{"formula": "TaNb3N4", "sg": "P21/m", "xc": "SevenNet-l3i5 (machine-learned potential)", "energy of formation [eV per atom]": -0.94}
{"formula": "Co3Sn2AgIn2", "sg": "R3m", "xc": "r²SCAN+rVV10", "remark": "doubtful: it includes the strain energy of another functional's geometry", "energy of formation [eV per atom]": 0.26}
{"formula": "D019 WCo3", "sg": "P63/mmc", "case": "-2.4% (0001) biaxial strain", "xc": "DFT-PBEsol", "strain normal to the (0001) plane [%]": 1.445}
{"formula": "cubic BiF3", "xc": "DFT-HSE06", "calculated smallest direct gap [eV]": 5.861}
{"formula": "HfZr2TiN4", "sg": "Pmm2", "xc": "HSEsol", "density of states within about 0.4 eV of the Fermi level [states/eV per atom]": 0.295}
{"formula": "SnH2F2", "sg": "C2/c", "case": "at 2 GPa", "xc": "r²SCAN+D3(BJ)", "mean distance to the nearest neighbour [Å]": 1.914, "shortest distance from F to its first shell of neighbours [Å]": 2.295, "longest distance from F to its first shell of neighbours [Å]": 2.295}
{"formula": "SrTl2As2", "sg": "R-3m", "xc": "SevenNet-l3i5 (machine-learned potential)", "volume [Å³ per atom]": 32.5}
{"formula": "MnNiZn6", "sg": "I4/mmm", "case": "at 6 GPa", "xc": "DFT-PBEsol", "volume [Å³ per atom]": 12.2}
{"formula": "FePt3Ni8", "sg": "P2/m", "case": "-3% biaxial strain in the (100) plane", "xc": "EAM (force field)", "volume [Å³ per atom]": 11.2}
{"formula": "MgLaPt2Al2", "sg": "P-3m1", "xc": "DFT-PBEsol", "volume [Å³ per atom]": 19.3}
{"formula": "SrPtH4", "sg": "Immm", "case": "sheared by +1.12% between the [001] and [100] axes", "xc": "DFT-r2SCAN", "calculated band gap [eV]": 2.02}
{"formula": "Ag4IrCu3", "sg": "C2/m", "xc": "SevenNet-0 (machine-learned potential)", "volume [Å³ per atom]": 15.5}
{"formula": "Ti3Pb", "sg": "Pm-3m", "xc": "DFT-PBEsol", "bulk modulus [GPa]": 117}
{"formula": "Mg3Mn3Se2Te4", "sg": "P3m1", "xc": "vdW-DF", "remark": "doubtful: it includes the strain energy of another functional's geometry", "energy of formation [eV per atom]": -0.67}
{"formula": "Ir2Co8NiRu", "sg": "C2", "xc": "PET-OMat-S (machine-learned potential)", "energy of formation [eV per atom]": 0.06}
{"formula": "Ni2AlIn", "sg": "Pmma", "case": "sheared by +3.6% between the [010] and [100] axes", "xc": "DFT-HSE06", "calculated band gap [eV]": 0.00}
{"formula": "AgZnNbO4", "sg": "I-4", "case": "-1.5% (001) biaxial strain", "xc": "DFT-PBEsol", "calculated band gap [eV]": 1.95}
{"formula": "Ta2PdSb3", "sg": "P-4m2", "xc": "PET-OMat-S (machine-learned potential)", "elastic constant C44 [GPa]": 62.18, "Poisson's ratio (Hill average)": 0.301, "longitudinal speed of sound in a polycrystal [km/s]": 4.255, "transverse speed of sound in a polycrystal [km/s]": 2.272, "elastic Debye temperature [K]": 275.2}
{"formula": "VSiC2", "sg": "R3m", "xc": "PET-OMat-S (machine-learned potential)", "volume [Å³ per atom]": 11.1}
{"formula": "BaCaZr2O6", "sg": "Amm2", "xc": "DFT-r2SCAN", "mean electron mass [electron masses]": 0.75}
{"formula": "Zn2SbFe3O8", "sg": "R-3m", "xc": "DFT-HSE06", "density of states within about 0.4 eV of the Fermi level [states/eV per atom]": 0.203, "spin polarisation near the Fermi level [%]": -100, "largest spin moment on one atom [μB]": 3.811}
{"formula": "Ge2Si2C", "sg": "Imm2", "xc": "DFT-HSE06", "remark": "doubtful: it includes the strain energy of another functional's geometry", "energy of formation [eV per atom]": 0.41}
{"formula": "ZrV2C", "sg": "Cmcm", "xc": "PET-OMat-S (machine-learned potential)", "remark": "without LO-TO splitting", "top optical phonon [cm⁻¹]": 502}
{"formula": "Ti2ZrMoS8", "sg": "P2/m", "case": "in the Ti2ZrMoSe8 lattice", "xc": "DFT-HSE06", "calculated band gap [eV]": 0.00}
{"formula": "HfZr3Si2Ge2", "sg": "Pm", "xc": "LAK", "density of states within about 0.2 eV of the Fermi level [states/eV per atom]": 0.229}
{"formula": "Sr4PbO5", "sg": "I4", "xc": "SevenNet-0 (machine-learned potential)", "remark": "without LO-TO splitting", "top optical phonon [cm⁻¹]": 363}
{"formula": "Zr3Ru3GeSi2", "sg": "P-62m", "xc": "SevenNet-0 (machine-learned potential)", "bulk modulus [GPa]": 186}
{"formula": "Cd6TeSe5", "sg": "P1", "xc": "DFT-r2SCAN", "energy of formation [eV per atom]": -0.63}
{"formula": "Pt5Cu", "sg": "P4/mmm", "xc": "SCAN", "density of states within about 0.2 eV of the Fermi level [states/eV per atom]": 1.446}
{"formula": "LaZn3Al", "sg": "I4mm", "case": "uniaxial ε_[110] = +1.6%, ε_⊥ = 0", "xc": "HLE17", "density of states within about 0.2 eV of the Fermi level [states/eV per atom]": 0.673}
{"formula": "Sc2ZrCo3", "sg": "P4/mmm", "xc": "DFT-PBEsol", "bulk modulus [GPa]": 132}
{"formula": "Pt6InAl", "sg": "P4/mmm", "xc": "WC", "energy of formation [eV per atom]": -0.54}